First-principles data

r2SCAN+rVV10 with HSE06 band edges run on F-43m ZnSe(110) on P-4m2 AlGaAs2(100) [zincblende (110)] (remark: not checked against measurements) finished: VBM of ZnSe relative to AlGaAs2 = -0.87 eV, CBM of ZnSe relative to AlGaAs2 = -0.28 eV
r2SCAN with HSE06 band edges run on ZrRuSi in contact with O-terminated diamond(001) (remark: this method failed its lab check) finished: electron injection barrier = 3.59 eV, hole injection barrier = 1.71 eV
r2SCAN+rVV10 with HSE06 band edges run on P4/mmm TaRu(110) on I-42d SiO2(101) (remark: this method failed a lab check: a barrier's change between two metals on one substrate) finished: electron injection barrier = 2.12 eV, hole injection barrier = 5.71 eV
r2SCAN+rVV10 run on Pm-3m HfRu(110) on F-43m AlSb(110) (remark: this method failed a lab check: work of separation) finished: work per unit area to separate the interface into two free surfaces = 2.42 J m-2